DFT results

At the DFT (r2SCAN) level, HfZrPt₂AlBi [No. 82] (under uniaxial strain of -2% in the [001] direction) shows a m$_e$* of 0.70 m_e.
According to hybrid DFT (HSE06), AlCsS$_2$ [R$\bar{3}$m, no. 166] has a m$_e$* of 0.43 m_e.